Computed values

Calculations on a (0001)-oriented film of SiO₂ (thickness ~7 Å, S replacing the outermost O atoms) with HSE06@PBE yield an electron affinity of 3.78 eV.
With HSE06@PBE, we obtain for a (100)-oriented surface of BaCdPF (P4/nmm) (thickness t = 8.6 Å) an electron affinity of 2.29 eV.
With DFT (PBEsol), we obtain for a (100)-oriented surface of ferroelectric orthorhombic HfO₂ (thickness t = 10.4 Å) an electron affinity of 3.08 eV. As measured, HfO2 (phase not stated) has an electron affinity of 2.5 eV.
Calculations on an ultrathin sheet of In₅GaTe₂Se₄ with DFT-LDA (remark: doubtful) yield an electron affinity of 4.62 eV.
Calculations on a (010)-oriented surface of MgZn₂O₃ (Cmc2₁) (thickness t = 17.0 Å) with DFT (r2SCAN) yield an electron affinity of 4.26 eV.
Calculations on a (010)-oriented surface of cerussite (PbCO₃) (Pnma) (thickness t = 7.9 Å) with SCAN yield an electron affinity of 3.25 eV.
Calculations on a (11-20)-oriented surface of TiSiC₂ (P3m1) (thickness t = 9.7 Å) with hybrid DFT (HSE06) yield an electron affinity of 2.89 eV.
Calculations on a (110)-oriented surface of 3C-SiC (F-43m) (film thickness: 4.6 Å, termination: H) with HSE06@PBE yield an electron affinity of 2.18 eV.
Calculations on the (11-20) surface of SnGe2Se2Te (P3m1) (4.2 Å film) with DFT (PBE) yield an electron affinity of 3.88 eV.
With hybrid DFT (HSE06), we obtain for a (11-20)-oriented surface of InGaAlSb₃ (P3m1) (thickness t = 8.9 Å) an electron affinity of 3.78 eV.
Calculations on a (0001)-oriented surface of Tl₆TeO₆ (R-3) (thickness t = 7.5 Å) with DFT (PBE) yield an electron affinity of 3.67 eV.
With hybrid DFT (HSE06), we obtain for a (110)-oriented surface of thortveitite (Sc₂Si₂O₇) (thickness t = 15.2 Å) an electron affinity of 2.24 eV.
Calculations on a (100)-oriented surface of Lu₂Si₃N₄O₃ (P-42₁m) (thickness t = 7.6 Å) with DFT (PBEsol) yield an electron affinity of 3.30 eV.
With PBE0@PBE, we obtain for the (001) surface of TlCl (Fm-3m) (13.1 Å film) an electron affinity of 1.99 eV.
With r2SCAN+D4, we obtain for a (11-20)-oriented surface of GaAl₂As₃ (P3m1) (thickness t = 4.0 Å) an electron affinity of 3.66 eV.
Calculations on a (0001)-oriented surface of hexagonal diamond Sn (film thickness: 3.8 Å, termination: H) with DFT (PBEsol) yield an electron affinity of 4.21 eV.